Calculated properties

Crystal & Space group & Case & Functional & Result \\
\hline
ordered PtSe$_{1.6}$Te$_{0.4}$ & P$\bar{3}$m1, no. 164 & neutral Se monovacancy (site 4 of 4), 45-atom cell & rVV10 & density of states within about 0.4 eV of the Fermi level 0.372 states/eV per atom \\
Ag$_{2}$In$_{2}$PdSc & I4/mmm, no. 139 & - & LAK & density of states within about 0.4 eV of the Fermi level 0.257 states/eV per atom \\
B$_{2}$NiTi$_{2}$ & P4/mbm, no. 127 & Mn-on-Ni substitution, 1 in 8 & DFT-HSE06 & density of states within about 0.4 eV of the Fermi level 0.390 states/eV per atom \\
AlB$_{8}$Mg$_{3}$ & P6/mmm, no. 191 & neutral interstitial H, 48-atom cell & SOGGA & density of states within about 0.4 eV of the Fermi level 0.171 states/eV per atom \\
NiSiTa & Pnma, no. 62 & neutral antisite Ni on the Ta sublattice, 24-atom cell & HISS & density of states within about 0.4 eV of the Fermi level 0.324 states/eV per atom \\
Ga$_{3}$Mg$_{3}$Ru$_{2}$ & P$\bar{6}$2m, no. 189 & neutral antisite Ga on the Mg sublattice, 24-atom cell & BLYP & density of states within about 0.4 eV of the Fermi level 0.479 states/eV per atom \\
CSc$_{3}$Si & Pm$\bar{3}$m, no. 221 & - & HSE12 & density of states within about 0.4 eV of the Fermi level 0.344 states/eV per atom; shear modulus (Hill average) 100.9 GPa; Young's modulus (Hill average) 236.2 GPa; elastic constant C11 279.9 GPa; elastic constant C12 38.97 GPa; elastic constant C44 89.67 GPa \\
AlNY$_{3}$ & Pm$\bar{3}$m, no. 221 & - & r²SCAN+rVV10 & density of states within about 0.4 eV of the Fermi level 0.378 states/eV per atom \\
AlLa$_{2}$Ni$_{4}$P$_{3}$ & P$\bar{4}$m2, no. 115 & neutral antisite Al on the P sublattice (4-fold site), 30-atom cell & DFT-PBEsol & density of states within about 0.4 eV of the Fermi level 0.592 states/eV per atom \\
Sc3Rh & Pnma & Lu substituting for Sc (12-fold site), 1 in 24 & DFT-HSE06 & density of states within about 0.4 eV of the Fermi level 0.609 states/eV per atom \\
Al$_{3}$CuPt$_{2}$ & P$\bar{4}$m2, no. 115 & Ga-on-Al substitution (next to 4 Pt), 1 in 12 & DFT-r2SCAN & density of states within about 0.4 eV of the Fermi level 0.367 states/eV per atom \\
Fe2Pd6CuAg & Cm & - & DFT-PBEsol & density of states within about 0.4 eV of the Fermi level 0.806 states/eV per atom; spin polarisation near the Fermi level -31.09 %; largest spin moment on one atom 3.002 μB \\
Ag$_{2}$RuZn$_{5}$ & Fmmm, no. 69 & neutral Ru monovacancy, 32-atom cell & HSE12 & density of states within about 0.4 eV of the Fermi level 0.245 states/eV per atom \\
Sn4S6SeTe & P3m1 & Ta substituting for Sn (site 4 of 4), 1 in 16 & OFR2 & density of states within about 0.4 eV of the Fermi level 0.180 states/eV per atom \\
GaNbZn$_{2}$ & P4/mmm, no. 123 & neutral Ga monovacancy, 32-atom cell & DFT-r2SCAN & density of states within about 0.4 eV of the Fermi level 0.269 states/eV per atom \\
GeMnY & Pnma, no. 62 & Fe-on-Mn substitution, 1 in 8 & DFT-r2SCAN & density of states within about 0.4 eV of the Fermi level 0.599 states/eV per atom; spin polarisation near the Fermi level -3.64 %; net spin moment of the cell 0.870 μB; largest spin moment on one atom 3.647 μB \\